DFT-r2SCAN gives Fe3Ni4Al (I4/mmm, #139) a shear modulus of 85 GPa and a Young's modulus of 220 GPa.
DFT-r2SCAN predicts that BaPdSn3 (I4mm) has a shear modulus of 27 GPa and a Young's modulus of 71.5 GPa.
DFT-r2SCAN predicts that CsAg3Se2 (C2/m, #12) has a shear modulus of 12 GPa and a Young's modulus of 32 GPa.
r2SCAN+U predicts that Gd3CuO6 (R-3, #148) has a shear modulus of 47 GPa and a Young's modulus of 125 GPa.
DFT-r2SCAN predicts that CrGe (P213) has a shear modulus of 71 GPa and a Young's modulus of 161 GPa.
DFT-r2SCAN predicts that Mn2Fe5Al (I4/mmm, #139) has a shear modulus of 59 GPa and a Young's modulus of 155 GPa.
r2SCAN+U gives Bi2NiO6 (P42/mnm) a shear modulus of 67 GPa and a Young's modulus of 175 GPa.
DFT-r2SCAN gives Er3Co2Ga4 (P-6, #174) a shear modulus of 49 GPa and a Young's modulus of 126 GPa.
DFT-r2SCAN gives Cs2LiAlF6 (P-3m1, #164) a shear modulus of 14 GPa and a Young's modulus of 36 GPa.
r2SCAN+U gives La3MoO6 (R-3, #148) a shear modulus of 39 GPa and a Young's modulus of 105 GPa.
r2SCAN+rVV10 predicts that TaTe4 (P4/mcc, #124) has a shear modulus of 24.5 GPa and a Young's modulus of 62 GPa.
DFT-r2SCAN gives GeMoO4 (I41md, #109) a shear modulus of 120 GPa and a Young's modulus of 310 GPa.
DFT-r2SCAN predicts that BaSbO3 (Fm-3m, #225) has a shear modulus of 68 GPa and a Young's modulus of 175 GPa.
DFT-r2SCAN gives Fe3Pd4 (I4/mmm) a shear modulus of 67 GPa and a Young's modulus of 179 GPa.
r2SCAN+rVV10 gives SiTe2 (P21/c, #14) a shear modulus of 8 GPa and a Young's modulus of 20 GPa.
DFT-r2SCAN gives Hf2CoCuSn2 (P3m1) a shear modulus of 72 GPa and a Young's modulus of 182 GPa.
DFT-r2SCAN predicts that NdVGe3 (P63/mmc, #194) has a shear modulus of 65 GPa and a Young's modulus of 159 GPa.
r2SCAN+rVV10 gives Cd3Se2S (Cc) a shear modulus of 15 GPa and a Young's modulus of 41 GPa.
DFT-r2SCAN predicts that Ba2P2O7 (Pnma, #62) has a shear modulus of 28 GPa and a Young's modulus of 73 GPa.
DFT-r2SCAN predicts that GeSiS4 (I-4, #82) has a shear modulus of 19 GPa and a Young's modulus of 46 GPa.
r2SCAN+rVV10 gives chalcopyrite BeGeP2 a shear modulus of 71 GPa and a Young's modulus of 170 GPa.
DFT-r2SCAN gives YAM (Y4Al2O9) a shear modulus of 70 GPa and a Young's modulus of 181 GPa.
DFT-r2SCAN gives ZnAlAsS (R3m, #160) a shear modulus of 40 GPa and a Young's modulus of 102.2 GPa.
r2SCAN+D4 gives PuBr2Cl2 (Cmmm, #65) a shear modulus of 6 GPa and a Young's modulus of 16 GPa.
DFT-r2SCAN gives Ra4Ta4O11 (P4/mmm, #123) a shear modulus of 93 GPa and a Young's modulus of 236 GPa.
r2SCAN+rVV10 gives Ta3SiTe6 (Pnma, #62) a shear modulus of 27 GPa and a Young's modulus of 66 GPa.
DFT-r2SCAN gives Ca3Mn3N5 (P-1) a shear modulus of 48 GPa and a Young's modulus of 124 GPa.
DFT-r2SCAN gives Nb3N2 (R-3c, #167) a shear modulus of 130 GPa and a Young's modulus of 339 GPa.
DFT-r2SCAN gives Mg6SeS5 (C2/m, #12) a shear modulus of 55 GPa and a Young's modulus of 134 GPa.
DFT-r2SCAN gives Mg2AgIn8 (P4/mmm) a shear modulus of 7 GPa and a Young's modulus of 20 GPa.
DFT-r2SCAN predicts that TiCo6Ge6 (P6/mmm, #191) has a shear modulus of 113 GPa and a Young's modulus of 283 GPa.
r2SCAN+rVV10 predicts that LaGaTe2 (P21/m, #11) has a shear modulus of 33 GPa and a Young's modulus of 81 GPa.